Calculated properties

formula, space group, case, functional, remark, result
O6ScY3, R3, uniaxial [0001] strain of -0.8%, HSE, -, a-axis lattice constant 5.668 angstrom; c-axis lattice parameter 14.68 angstrom; density 4.971 g/cc; nearest-neighbor distance averaged over all atoms 2.161 angstrom; smallest first-neighbour distance of scandium 2.099 angstrom; maximum distance from Sc to its first-shell neighbors 2.186 angstrom
MgPb5Se6, R32, -, HSE, -, threshold energy for strong absorption (10 per micrometer) 2.360 eV; optical reflectivity at a wavelength of 589 nm 33.63 %; RI at 589 nm 3.713; extinction coefficient at 589 nm 0.405; RI at 193 nm 0.999; extinction coefficient at 193 nm 1.715
Ni3O4Sr, Pm-3n, -, OFR2, -, electronic density of states near the Fermi level (within about 0.4 eV) 0.411 states/eV per atom
ordered Mo0.25W0.75Te2, Imm2, "(010) biaxial strain, ε = +2%", PBE0, -, calculated min. direct gap 1.810 eV
BiMoN3, Ama2, +1% uniaxial strain along [100], HSE, -, a-axis lattice constant 3.800 angstrom; b-axis length 14.34 angstrom; c-axis lattice parameter 5.671 angstrom; density 7.456 g/cc; nearest-neighbor distance averaged over all atoms 1.933 angstrom; smallest first-neighbour distance of nitrogen 1.767 angstrom
ordered NaBr0.5I0.5, P4/mmm, -, PET-OMat-S (machine-learned potential), -, atomic volume 31.5 A^3/atom
Mo6W, C2/m, -, PET-OMat-S (machine-learned potential), -, lowest optical-branch frequency at the BZ center (negative for an imaginary mode) 108.7 cm⁻¹
Al2PAs, R-3m, -, r²SCAN, -, elastic stiffness coefficient c13 33.07 GPa; elastic stiffness coefficient c33 169.1 GPa; elastic stiffness coefficient c44 36.98 GPa; ν_VRH 0.252; Vickers hardness (empirical model) 6.708 GPa; longitudinal wave velocity of the polycrystalline aggregate 6.723 km s⁻¹
CO2 (carbon dioxide), Fm-3m, -, r2SCAN+rVV10, -, formation energy from the elements 2.41 eV/atom
AgCu4U, F-43m, -, HSE, not the ground state; doubtful, atomic volume 15.5 A^3/atom
ordered Hf0.5Zr0.5OSe, Pmm2, P = 2.5 GPa, GGA-PBEsol, -, lowest optical-branch frequency at the BZ center (negative for an imaginary mode) 31.99 cm⁻¹
Al2AuCuSe4, I-4, P = 2 GPa, GGA-PBEsol, -, calculated VBM–CBM gap 0.65 eV
C6H4ClNO, P2_1, -, HSE06+D3(BJ), -, calculated min. direct gap 2.167 eV
Fe2V2W, R-3m, -, r²SCAN, doubtful, density 10.08 g/cc; nearest-neighbor distance averaged over all atoms 2.551 angstrom; a-axis lattice constant 4.172 angstrom; c-axis lattice parameter 13.04 angstrom; average distance from the Fe site to its 8 nearest neighbors 2.574 angstrom
LiAlSe2 (lithium aluminum selenide), I4/mcm, -, PET-MAD-S 1.6 (machine-learned potential), -, formation energy from the elements -1.12 eV/atom
BaCuO2 (barium cuprate), Cmmm, uniaxial [010] strain of +1.6%, BEEF-vdW, -, calculated VBM–CBM gap 0.00 eV
La4TaAs2Te, P2/m, -, r²SCAN, -, density 6.837 g/cc; nearest-neighbor distance averaged over all atoms 3.008 angstrom; a-axis lattice constant 7.699 angstrom; b-axis length 4.296 angstrom; c-axis lattice parameter 7.792 angstrom; conventional unit-cell parameter β 107.1 degrees
Nb2GaC (niobium gallium carbide), R-3m, at the lattice parameters of V2GaC, HSE, -, calculated VBM–CBM gap 0.00 eV
Co2RuSi5Ti, P3m1, -, GGA-PBEsol, -, atomic volume 13.8 A^3/atom
BaLaAuTe3, Cmcm, -, HSE, -, calculated min. direct gap 1.630 eV
ordered Sn0.5Si0.5Pb3, Amm2, -, TASK, -, calculated VBM–CBM gap 0.00 eV
Cr2MoN5Nb2, P1, -, PET-OMat-S (machine-learned potential), -, atomic volume 9.9 A^3/atom
Ag3NbS3Se, R3m, -, GGA-PBEsol, -, formation energy from the elements -0.46 eV/atom
NbPt3, Pmmn, +1% biaxial strain in the (100) plane, WC, -, electronic density of states near the Fermi level (within about 0.2 eV) 0.603 states/eV per atom
Bi3In2Sb, P-6m2, uniaxial [0001] strain of -3%, r²SCAN, "doubtful: the k-mesh, or the interpolation on it, may be too coarse", mean transverse strain ε_trans 0.503 %
Hf3NiPt2Si3, Imm2, -, PET-OMat-S (machine-learned potential), without LO-TO splitting, top zone-centre optical mode 320 cm⁻¹
Cs2TeCl4Br2, I4/mmm, -, PET-OMAD-S (machine-learned potential), -, VRH shear modulus G 5.78 GPa; E_Hill 14.56 GPa; elastic stiffness coefficient c11 18.77 GPa; elastic stiffness coefficient c12 4.72 GPa; elastic stiffness coefficient c13 7.09 GPa; elastic stiffness coefficient c33 15.12 GPa
PuTl3, Pm-3m, "(111) biaxial strain, ε = +4.5%", GGA-PBEsol, -, "electronic density of states near the Fermi level (within about 0.4 eV) 1.915 states/eV per atom; maximum atom-resolved spin moment 5.394 μ_B; average in-plane normal stress (+ tensile, − compressive) 3.825 GPa"
In3Pu, Pm-3m, -, HSEsol, -, electronic density of states near the Fermi level (within about 0.4 eV) 0.867 states/eV per atom; spin polarization near E_F -3.87 %; maximum atom-resolved spin moment 5.293 μ_B
KCaSn2O6, Cmmm, on the lattice of KCaNb2O6, r²SCAN, -, calculated VBM–CBM gap 0.00 eV
AsIn4NP2, C2, -, PET-OMat-S (machine-learned potential), -, longitudinal wave velocity of the polycrystalline aggregate 4.478 km s⁻¹; aggregate shear-wave velocity V_S 2.433 km s⁻¹; Debye temperature derived from elastic moduli 280.0 K
Au2GaSc3, P4/mmm, -, DFT-LDA, -, atomic volume 17.9 A^3/atom